Simulation summary

amorphous oxide of Ga and Zn in the atomic ratio 1:1, Ga atom (neighbours O at 1.84, 1.85, 1.86 and 1.95 Å; nearest metal Zn at 2.76 Å; 4.65 Å from the defect) at an O vacancy (charge +1; the missing O was bonded to 1 Ga and 2 Zn; nearest metals Zn at 1.6 Å, Zn at 2.0 Å, Ga at 2.8 Å, Ga at 3.2 Å and Ga at 3.4 Å); HSE06 on r²SCAN geometries (remark: a learned potential made the glass; this form is never the stable one in HSE06); s-channel spin population in the atom's projector augmented-wave sphere 0.002 electrons; p-orbital spin population in the atom's PAW sphere 0.001 electrons; nd↑ − nd↓ in the atom's PAW sphere 0.000 electrons